{"compound": "tetragonal Sc₄FePd", "space_group": "P4/mmm", "method": "PBEsol", "mean density of states in a window of roughly ±0.2 eV centred on E_F [states/eV per atom]": 0.866}
{"compound": "monoclinic Zr₄FePdP₂", "space_group": "Pm", "method": "PBEsol", "mean density of states in a window of roughly ±0.2 eV centred on E_F [states/eV per atom]": 0.880}
{"compound": "L10 AuCu", "space_group": "P4/mmm", "system": "+0.8% uniaxial strain along [110]", "method": "PBEsol", "mean density of states in a window of roughly ±0.2 eV centred on E_F [states/eV per atom]": 0.299, "E_strained − E_unstrained [meV per atom]": 0.259, "uniaxial tensile stress (negative in compression) [GPa]": 0.535}
{"compound": "tetragonal Pb₂CdSSe₂", "space_group": "I4mm", "system": "under biaxial strain of -1.6% in the (001) plane", "method": "r²SCAN", "mean density of states in a window of roughly ±0.2 eV centred on E_F [states/eV per atom]": 0.031, "E_strained − E_unstrained [meV per atom]": 5.893, "avg. in-plane stress (+ = tension) [GPa]": -2.172}
{"compound": "hexagonal Sn₄C₂AsSe", "space_group": "P6̄m2", "method": "r²SCAN", "mean density of states in a window of roughly ±0.2 eV centred on E_F [states/eV per atom]": 0.211}
{"compound": "hexagonal Mn₄AuC₂As", "space_group": "P6̄m2", "method": "PBEsol+SOC", "remark": "doubtful", "mean density of states in a window of roughly ±0.2 eV centred on E_F [states/eV per atom]": 0.496}
{"compound": "orthorhombic Ag₂NiCuAl₆", "space_group": "Amm2", "method": "PBEsol", "remark": "doubtful", "mean density of states in a window of roughly ±0.2 eV centred on E_F [states/eV per atom]": 0.251}
{"compound": "monoclinic La₃Ni₄Ga₂", "space_group": "C2/m", "system": "under biaxial strain of +1.6% in the (100) plane", "method": "PBEsol", "mean density of states in a window of roughly ±0.2 eV centred on E_F [states/eV per atom]": 0.774, "E_strained − E_unstrained [meV per atom]": 2.819, "avg. in-plane stress (+ = tension) [GPa]": 1.675}
{"compound": "Fe2Pt7", "space_group": "P-31m", "system": "+1.5% uniaxial strain along [0001]", "method": "MS2", "mean density of states in a window of roughly ±0.2 eV centred on E_F [states/eV per atom]": 0.837, "electron spin polarization in an energy window around E_F [%]": -22.18, "maximum site-projected spin moment [μ_B]": 3.250}
{"compound": "hexagonal Sc₆PtSe₂", "space_group": "P6̄2m", "system": "constrained to the Sc₆PtTe₂ lattice", "method": "r²SCAN", "mean density of states in a window of roughly ±0.2 eV centred on E_F [states/eV per atom]": 1.168}
{"compound": "Hf5Al", "space_group": "P-62m", "method": "LDA", "mean density of states in a window of roughly ±0.2 eV centred on E_F [states/eV per atom]": 0.699}
{"compound": "tetragonal ThCr₂Ge₂", "space_group": "I4/mmm", "system": "external pressure of 2.5 GPa", "method": "r²SCAN", "mean density of states in a window of roughly ±0.2 eV centred on E_F [states/eV per atom]": 0.381, "maximum site-projected spin moment [μ_B]": 3.249}
{"compound": "L11 PtCu", "space_group": "R-3m", "system": "-1.5% uniaxial strain along [11-20]", "method": "AM05", "mean density of states in a window of roughly ±0.2 eV centred on E_F [states/eV per atom]": 0.433, "average band velocity magnitude at E_F [10⁵ m/s]": 7.324}
{"compound": "tetragonal Sc₂MnCdC", "space_group": "P4/mmm", "system": "constrained to the Sc₂MnAuC lattice", "method": "HSE06", "remark": "doubtful", "mean density of states in a window of roughly ±0.2 eV centred on E_F [states/eV per atom]": 0.363}
{"compound": "cubic Ti₆RhPd", "space_group": "Pm3̄", "method": "LDA", "mean density of states in a window of roughly ±0.2 eV centred on E_F [states/eV per atom]": 1.383}
{"compound": "Hf3Pd2Al3", "space_group": "P-62m", "method": "HSE12s", "mean density of states in a window of roughly ±0.2 eV centred on E_F [states/eV per atom]": 0.461}